First-principles data

[an optimally tuned hybrid (PBE-based, with a spin-orbit correction)] LiBiOI2 in P4/nmm, tetragonal: calculated excess of the least direct gap over the band gap, by the optimally tuned hybrid = 0.00 eV
[an optimally tuned hybrid (PBE-based, with a spin-orbit correction)] Ge2SiC3 in Cmc21, orthorhombic: calculated excess of the least direct gap over the band gap, by the optimally tuned hybrid = 0.00 eV
[an optimally tuned hybrid (PBE-based, with a spin-orbit correction)] CdZnSi2O6 in C2/c: calculated excess of the least direct gap over the band gap, by the optimally tuned hybrid = 0.00 eV
[an optimally tuned hybrid (PBE-based, with a spin-orbit correction)] IrSi3P3 in Cm, monoclinic: calculated excess of the least direct gap over the band gap, by the optimally tuned hybrid = 0.57 eV
[an optimally tuned hybrid (PBE-based, with a spin-orbit correction)] chalcopyrite silver aluminum diselenide in I-42d, tetragonal: calculated excess of the least direct gap over the band gap, by the optimally tuned hybrid = 0.00 eV
[an optimally tuned hybrid (PBE-based, with a spin-orbit correction)] SrZnSi2O6 in C2/c, monoclinic: calculated excess of the least direct gap over the band gap, by the optimally tuned hybrid = 0.09 eV
[an optimally tuned hybrid (PBE-based, with a spin-orbit correction)] K3Au3As2 in R-3m, rhombohedral: calculated excess of the least direct gap over the band gap, by the optimally tuned hybrid = 0.00 eV
[an optimally tuned hybrid (PBE-based, with a spin-orbit correction)] Cs2Br3Cl3 in R3m, rhombohedral: calculated excess of the least direct gap over the band gap, by the optimally tuned hybrid = 0.19 eV
[an optimally tuned hybrid (PBE-based, with a spin-orbit correction)] Pb2SeBr2 in P-3m1: calculated excess of the least direct gap over the band gap, by the optimally tuned hybrid = 0.00 eV
[an optimally tuned hybrid (PBE-based, with a spin-orbit correction)] HgTaF6 in C2/m, monoclinic: calculated excess of the least direct gap over the band gap, by the optimally tuned hybrid = 0.02 eV
[an optimally tuned hybrid (PBE-based, with a spin-orbit correction)] Ba2OTe in P4/nmm, tetragonal: calculated excess of the least direct gap over the band gap, by the optimally tuned hybrid = 0.00 eV
[an optimally tuned hybrid (PBE-based, with a spin-orbit correction)] PbCuScS3 in Cmcm, orthorhombic: calculated excess of the least direct gap over the band gap, by the optimally tuned hybrid = 0.50 eV
[an optimally tuned hybrid (PBE-based, with a spin-orbit correction)] LiScIn2Cl6 in Fm-3m, cubic: calculated excess of the least direct gap over the band gap, by the optimally tuned hybrid = 0.00 eV
[an optimally tuned hybrid (PBE-based, with a spin-orbit correction)] Sc3Ga5O12 in Pc, monoclinic: calculated excess of the least direct gap over the band gap, by the optimally tuned hybrid = 0.00 eV
[an optimally tuned hybrid (PBE-based, with a spin-orbit correction)] LuAuO2 in R-3m, rhombohedral: calculated excess of the least direct gap over the band gap, by the optimally tuned hybrid = 0.00 eV
[an optimally tuned hybrid (PBE-based, with a spin-orbit correction)] Li2TiGeB2O8 in I-4, tetragonal: calculated excess of the least direct gap over the band gap, by the optimally tuned hybrid = 0.15 eV
[an optimally tuned hybrid (PBE-based, with a spin-orbit correction)] magnesium indium telluride (MgIn2Te4) in I-42m, tetragonal: calculated excess of the least direct gap over the band gap, by the optimally tuned hybrid = 0.00 eV
[an optimally tuned hybrid (PBE-based, with a spin-orbit correction)] monoclinic copper germanium sulphide: calculated excess of the least direct gap over the band gap, by the optimally tuned hybrid = 0.00 eV
[an optimally tuned hybrid (PBE-based, with a spin-orbit correction)] Sr2AlSbO6 in I4/mmm, tetragonal: calculated excess of the least direct gap over the band gap, by the optimally tuned hybrid = 0.22 eV
[an optimally tuned hybrid (PBE-based, with a spin-orbit correction)] KScSe2 in R-3m, rhombohedral: calculated excess of the least direct gap over the band gap, by the optimally tuned hybrid = 0.88 eV
[an optimally tuned hybrid (PBE-based, with a spin-orbit correction)] RbIF2 in C2/m, monoclinic: calculated excess of the least direct gap over the band gap, by the optimally tuned hybrid = 0.18 eV
[an optimally tuned hybrid (PBE-based, with a spin-orbit correction)] Sr2ScIn3O8 in Pmn21: calculated excess of the least direct gap over the band gap, by the optimally tuned hybrid = 0.11 eV